Calculated properties

formula	system	functional	remark	result
pristine amorphous HfO2	reaction Hf(NMe2)4 → Hf(NMe2)3* + NMe2* (Hf(NMe2)4 = tetrakis(dimethylamido)hafnium) at a full inhibitor layer of aniline (bound by aniline → C6H6N* + H*; 1.7 per nm²), less one molecule per cell,, surface cell area 1.19 nm²	rev-vdW-DF2//r2SCAN+rVV10	not checked against measurements; from a constrained structure, not a true saddle; one patch of a glass that a learned potential made; the constraint may raise the top; the reference layer relaxed to a lower form	ETS − E(separated reactants) -1.71 eV; activation barrier from the adsorbed state 0.86 eV; change in transition-state energy due to the inhibitor (inhibited − uninhibited, most favorable site on each) 1.22 eV
bare W(110)	reaction MoCl5 → MoCl4* + Cl* at a full inhibitor layer of pinacolborane (bound by HBpin → BC6H12O2* + ½ H2; 2.7 per nm²), less one molecule per cell,, 1.48 nm² cell	rev-vdW-DF2//r2SCAN+rVV10	not checked against measurements; from a constrained structure, not a true saddle	ETS − E(separated reactants) -5.59 eV; activation barrier from the adsorbed state 0.52 eV; change in transition-state energy due to the inhibitor (inhibited − uninhibited, most favorable site on each) 0.55 eV
pristine Cu(111)	reaction Hf(NMe2)4 → C8H23HfN4* + H* (by C-H scission; Hf(NMe2)4 = tetrakis(dimethylamido)hafnium) at a full inhibitor layer of octylphosphonic acid (bound by OctPO3H2 → PC8H18O3* + ½ H2; 5.4 per nm²), surface cell area 1.48 nm²	optB88-vdW//r2SCAN+rVV10	not checked against measurements; a structure isn't fully relaxed; a surface atom is drawn up, over an unknown barrier; from a constrained structure, not a true saddle; its electronic state is in doubt; the inhibitors move aside, over an unknown barrier	ETS − E(separated reactants) 4.21 eV; activation barrier from the adsorbed state 4.96 eV
clean TiN(100) surface	reaction MoO2Cl2 → MoO2Cl2* (between the inhibitors) at a full inhibitor layer of butanoic acid (bound by nPrCOOH → C4H7O2* + ½ H2; 5.6 per nm²), less one molecule per cell,, surface cell area 1.78 nm²	optB88-vdW//r2SCAN+rVV10	not checked against measurements; the top may be a constrained point on the way into the layer	ETS − E(separated reactants) -0.66 eV
pristine Ru(0001)	reaction Hf(MeCp)2Me2 → C14H19Hf* + H* (by C-H scission; Hf(MeCp)2Me2 = dimethylbis(methylcyclopentadienyl)hafnium) at a full inhibitor layer of aniline (bound by aniline → C6H6N* + ½ H2; 1.9 per nm²), surface cell area 1.57 nm²	optB88-vdW//r2SCAN+rVV10	not checked against measurements	ETS − E(separated reactants) -0.42 eV; activation barrier from the adsorbed state 0.70 eV; change in transition-state energy due to the inhibitor (inhibited − uninhibited, most favorable site on each) 1.25 eV; reaction energy before product desorption, relative to the separated reactants -1.11 eV
hydroxylated m-ZrO2(-111) with 4.5 bridging OH/nm²	reaction Ru(acac)3 → RuC15H21O6* (in which its C bonds to the surface's O; Ru(acac)3 = tris(acetylacetonato)ruthenium), surface cell area 1.33 nm²	HSE06-D3(BJ)//r2SCAN+rVV10	r2SCAN+rVV10 missed its lab check on barriers; crowded by its periodic images	ETS − E(separated reactants) -1.06 eV
pristine Mo(110)	reaction [C4H9O3P]H* + MoF6 → [C4H9O3P]MoF5* + HF at a full inhibitor layer of butylphosphonic acid (bound by BuPO3H2 → PC4H10O3* + ½ H2; 5.9 per nm²), surface cell area 1.54 nm²	rev-vdW-DF2//r2SCAN+rVV10	not checked against measurements; from a constrained structure, not a true saddle; its electronic state is in doubt	ETS − E(separated reactants) 3.55 eV
amorphous SiO2 with 4.1 OH per nm²	reaction O-[C3H9Si]* + Mo(MeCp)(CO)2(NO) → O-Mo(CO)2(NO)* + [C3H9Si]MeCp (Mo(MeCp)(CO)2(NO) = dicarbonyl(methylcyclopentadienyl)(nitrosyl)molybdenum) at a full inhibitor layer of (dimethylamino)trimethylsilane (bound by SiMe3(NMe2) + H* → SiC3H9* + C2H7N; 2.8 per nm²), 1.45 nm² cell	optB88-vdW//r2SCAN+rVV10	not checked against measurements; from a constrained structure, not a true saddle; one patch of a glass that a learned potential made; the slab has a lower form	ETS − E(separated reactants) 3.44 eV; activation barrier from the adsorbed state 4.21 eV